DFT results

Co(0001) (clean surface), reaction CoCp(CO)2 → Co(C5H5)(CO)* + CO* (CoCp(CO)2 = dicarbonyl(cyclopentadienyl)cobalt), surface cell area 0.84 nm²
functional: rev-vdW-DF2//r2SCAN+rVV10
remark: r2SCAN+rVV10 missed its lab check on barriers
ΔE‡ (from the adsorbed state): 0.15 eV
ΔE_TS (vs. separated reactants): -2.39 eV

bare amorphous HfO2, reaction Ru(dmbd)(CO)3 → Ru(dmbd)(CO)2* + CO (Ru(dmbd)(CO)3 = tricarbonyl(2,3-dimethylbutadiene)ruthenium), 1.19 nm² cell
functional: ωB97M-V//r2SCAN+rVV10
remark: r2SCAN+rVV10 missed its lab check on barriers; a lower path may exist; one patch of a glass that a learned potential made
ΔE‡ (from the adsorbed state): 1.49 eV
ΔE_TS (vs. separated reactants): 0.13 eV

4H-SiC(0001) with 1 ML of OH (one atop each surface Si), reaction Ru(PhEt)(Et-chd) → Ru(PhEt)* + Et-chd (with further changes of bonds; Ru(PhEt)(Et-chd) = (1-ethyl-1,4-cyclohexadiene)(ethylbenzene)ruthenium), surface cell area 0.98 nm²
functional: optB88-vdW//r2SCAN+rVV10
remark: r2SCAN+rVV10 missed its lab check on barriers; a lower path may exist; crowded by its periodic images; from a constrained structure, not a true saddle; on the hexagonally stacked one of this polytype's two terraces
ΔE‡ (from the adsorbed state): 2.62 eV

clean (100)-oriented TiN surface, reaction [C4H10Si]H* + MoCl5 → [C4H10Si]MoCl4* + HCl at a full inhibitor layer of butylsilane (bound by SiH3(nBu) → SiC4H11* + ½ H2; 5.6 per nm²), less one molecule per cell,, surface cell area 1.78 nm²
functional: r2SCAN+rVV10
remark: not checked against measurements; a lower path may exist; from a constrained structure, not a true saddle; other bonds change too; the adsorbed precursor is ionized, so this holds only at about one per cell; the true top may be higher
ΔE‡ (from the adsorbed state): 3.16 eV

Si(100)(2×1) saturated with one OH/H pair per dimer (all OH on one side of the row), reaction Si-H* + Ru(dmbd)(CO)3 → Si-Ru(CO)3(dmbd·H)* (Ru(dmbd)(CO)3 = tricarbonyl(2,3-dimethylbutadiene)ruthenium), surface cell area 1.18 nm²
functional: r2SCAN+rVV10
remark: this method missed its lab check on barriers; the saddle may be that of another motion
ΔE‡ (from the adsorbed state): 1.44 eV
ΔE_TS (vs. separated reactants): 0.74 eV

Mo(110) + (2×1)-O(3-fold hollow) at θ = 1/2, reaction RuCp2 → Ru(C5H5)* + C5H5* (RuCp2 = bis(cyclopentadienyl)ruthenium), surface cell area 1.12 nm²
functional: RPBE//r2SCAN+rVV10
remark: r2SCAN+rVV10 missed its lab check on barriers; a higher saddle may lie on the way
ΔE‡ (from the adsorbed state): 2.34 eV
ΔE_TS (vs. separated reactants): 2.71 eV

disordered RuO2 layer on Ru(0001), with 3.8 OH per nm² (a model of ruthenium's native oxide), reaction Ta(NMe2)5 → C10H29N5Ta* + H* (by C-H scission; Ta(NMe2)5 = pentakis(dimethylamido)tantalum), surface cell area 1.57 nm²
functional: rev-vdW-DF2//r2SCAN+rVV10
remark: r2SCAN+rVV10 missed its lab check on barriers; its electronic state is in doubt; one patch of a glass that a learned potential made; other bonds change too
ΔE‡ (from the adsorbed state): 1.08 eV
ΔE_TS (vs. separated reactants): -0.94 eV

amorphous SiO2 with 4.1 OH per nm², carrying the product of O-H* + Ru(acac)2(CO)2 → O-Ru(acac)(CO)2* + Hacac, reaction Ru(acac)(CO)2* + H2 → RuH(CO)2* + Hacac, 1.45 nm² cell
functional: ωB97M-V//r2SCAN+rVV10
remark: not checked against measurements; one patch of a glass that a learned potential made; the precursor's own reaction is doubtful; the slab has a lower form
ΔE‡ (from the adsorbed state): 0.97 eV
ΔE_TS (vs. separated reactants): 0.17 eV
ΔE_rxn (separated reactants → adsorbed products): -0.97 eV
overall energy change of reaction from isolated reactants to isolated products: 0.71 eV
reaction energy including product desorption, relative to the separated reactants, with the surface annealed: 0.45 eV
desorption energy of the gaseous by-product: 1.68 eV

β-Si3N4(0001) with 6.0 OH and 6.0 NH per nm², carrying the product of O-H* + MoCp2H2 → O-MoH(C5H5)2* + H2, reaction MoH(C5H5)2* + H2 → MoH2(C5H5)2* + H* (with that H on an atom that held the fragment, and then MoC10H12 leaves to the gas), surface cell area 1.50 nm²
functional: rev-vdW-DF2//r2SCAN+rVV10
remark: not checked against measurements; the slab has a lower form
ΔE‡ (from the adsorbed state): 1.31 eV
ΔE_TS (vs. separated reactants): 1.23 eV
ΔE_rxn (separated reactants → adsorbed products): -0.30 eV
overall energy change of reaction from isolated reactants to isolated products: 0.53 eV
desorption energy of the gaseous by-product: 0.83 eV

bare Ru(0001), reaction C8H20NSi* → CH2* + C7H18NSi* at a full inhibitor layer of (tert-butyl)(dimethylamino)dimethylsilane (bound by SiMe2(tBu)(NMe2) → SiC8H20N* + ½ H2; 1.9 per nm²), 1.57 nm² cell
functional: optB88-vdW//r2SCAN+rVV10
remark: r2SCAN+rVV10 missed its lab check on layers' densities and losses; other bonds change too
barrier height: 0.53 eV

amorphous Si2N2O slab bearing NH2 (1.7 nm⁻²), OH (3.4 nm⁻²) and NH (3.4 nm⁻²), reaction O-H* + RuCp2 → O-Ru(C5H5)* + CpH (RuCp2 = bis(cyclopentadienyl)ruthenium), surface cell area 1.18 nm²
functional: r2SCAN+rVV10
remark: this method missed its lab check on barriers; its edge-sharing tetrahedra may be unusually reactive; one patch of a glass that a learned potential made; the slab has a lower form
ΔE‡ (from the adsorbed state): 2.29 eV
ΔE_TS (vs. separated reactants): 1.47 eV

bare Cu(111), reaction HfCp2Me2 → Hf(C5H5)2Me* + Me* (HfCp2Me2 = bis(cyclopentadienyl)dimethylhafnium), 0.88 nm² cell
functional: r2SCAN+rVV10
remark: this method missed its lab check on barriers; an approximate top, which may be no true saddle; an unconfirmed saddle
ΔE‡ (from the adsorbed state): 0.57 eV
ΔE_TS (vs. separated reactants): -0.36 eV